Simulation summary

- NaCaUBr6 [P-31c, No. 163]: r2SCAN+U cell volume per atom 34.4 Å³ per atom
- Mo2RhIr [Pmm2, No. 25]: r2SCAN stiffness coefficient c44 127 GPa, stiffness coefficient c55 138 GPa, stiffness coefficient c66 162 GPa
- Sr2MgPt2 [Immm, No. 71]: r2SCAN R(450 nm) 38 %, R(550 nm) 42 %, R(633 nm) 51 %, R(650 nm) 52 %
- Fe7Se8 [P3121, No. 152]: r2SCAN modulus of rigidity (G) 29.2 GPa, Young's modulus (Y) 76.4 GPa, transverse contraction ratio 0.31, volumetric mass density 6.16 g/cm^3, bulk modulus (K) 66.7 GPa, A^U 0.18